Computed values

With r2SCAN meta-GGA, we obtain for BaAuZn2Ga [I4mm, no. 107] a reflectivity (450 nm) of 64 %, a reflectivity (550 nm) of 67 %, a reflectivity (633 nm) of 65 % and a reflectivity (650 nm) of 64 %.
With r2SCAN meta-GGA, we obtain for Mg4Zn2Al [R-3m, no. 166] a number of electrons in occupied 3d states per Zn atom of 10, a band center ε_3d − E_F of occupied Zn states of -7.68 eV, a number of electrons in occupied 3p states per Al atom of 3.6 and a band center ε_3p − E_F of occupied Al states of -3.13 eV.
Calculations on Ti5O [C2/c, no. 15] with r2SCAN meta-GGA yield a volume-specific absorption cross-section σ_abs/V of a small sphere in H₂O (400–700 nm) of 13 μm²/μm³ and a volume-specific absorption cross-section σ_abs/V of a small sphere in H₂O (700–1350 nm) of 4.1 μm²/μm³.
With r2SCAN meta-GGA, we obtain for Sr2Zn3Ga2 [C2/m] an interband imaginary permittivity ε″ at 3 eV of 10 and an interband imaginary permittivity ε″ at 5 eV of 5.1.
With r2SCAN+rVV10, we obtain for Al2SbAs [I-42d, no. 122] an As 4s-band center vs. VBM (occupied states) of -11.07 eV, a number of electrons in occupied 4p states per As atom of 3.9 and an As 4p-band center vs. VBM (occupied states) of -2.93 eV.
With r2SCAN meta-GGA, we obtain for Ru2CuZn9 [P4/mmm] a number of electrons in occupied 4d states per Ru atom of 8.1, a band center ε_4d − E_F of occupied Ru states of -2.30 eV, a number of electrons in occupied 3d states per Cu atom of 9.8, a band center ε_3d − E_F of occupied Cu states of -3.48 eV, a number of electrons in occupied 3d states per Zn atom of 10 and a band center ε_3d − E_F of occupied Zn states of -7.80 eV.
Calculations on YRhSi [Pnma, no. 62] with r2SCAN meta-GGA yield a bare conduction-electron plasma energy E_p of 2.98 eV, a smallest principal Drude plasma energy ħω_p of 2.48 eV, a first (lowest) plasmon energy of 16.37 eV, a total solar absorptance of an opaque surface of 51 %, a visible light transmittance of a 10 nm film of 28 % and a width of the hyperbolic region of 0.00 eV.
Calculations on PbAs2O6 [P-31m, no. 162] with r2SCAN meta-GGA yield an in-plane (ab) electron effective mass of 0.37 m0 and an electron mass parallel to the c-axis of 0.42 m0.